Compound; Symmetry; Case; Theory; Remark; Formation energy [eV]
ScRu2P2; I4/mmm; neutral ruthenium-site vacancy, 25-atom cell, μi = μi(pure element); optB86b-vdW; doubtful: it includes the strain energy of another functional's geometry; 1.41
ScPdAuAg; I-4m2; neutral hydrogen in an interstitial position, 32-atom cell, μi = μi(pure element); DFT-r2SCAN; -; 0.11
Hf2TaSe3Te3; P3m1; neutral antisite tantalum on the hafnium sublattice (next to 6 Te), 36-atom cell, μi = μi(pure element); rVV10; -; 1.39
In2Ga3P2Sb3; Cm; neutral antisite gallium on the indium sublattice (next to 2 P and 2 Sb), 30-atom cell, μi = μi(pure element); PBEsol+D3(BJ); doubtful: it includes the strain energy of another functional's geometry; 0.02
Ta2NbW3C6; Cm; neutral W vacancy (site 3 of 3), 24-atom cell, from the pure elements; DFT-r2SCAN; -; 4.93
KNaSmNbO5; P4/nmm; neutral antisite sodium on the potassium sublattice, 36-atom cell, μi = μi(pure element); DFT-PBEsol; -; 0.44
Al2MnWO8; Cmmm; neutral O vacancy (next to 1 Al, 1 Mn and 1 W), 48-atom cell, from the pure elements; DFT-r2SCAN; -; 3.27
Mg2HgZnTe4; Pm; neutral tellurium-site vacancy (next to 1 Hg and 3 Mg), 32-atom cell, μi = μi(pure element); r2SCAN-L; doubtful: it includes the strain energy of another functional's geometry; 2.04
Zr2PtGe2; P4/mbm; neutral zirconium-site vacancy, 30-atom cell, μi = μi(pure element); vdW-DF2; doubtful: it includes the strain energy of another functional's geometry; 0.33
Pd12AgSn3; P4/mmm; neutral B interstitial, 32-atom cell, from the pure elements; DFT-HSE06; doubtful: it includes the strain energy of another functional's geometry; -0.81
Zr3NbS8; R-3m; neutral sulfur-site vacancy (next to 1 Nb and 2 Zr), 24-atom cell, μi = μi(pure element); PET-OMat-S (machine-learned potential); doubtful: it includes the strain energy of another functional's geometry; 2.88
MgV2Ga4; I4/mmm; neutral gallium-site vacancy, 28-atom cell, μi = μi(pure element); optB88-vdW; doubtful: it includes the strain energy of another functional's geometry; 0.93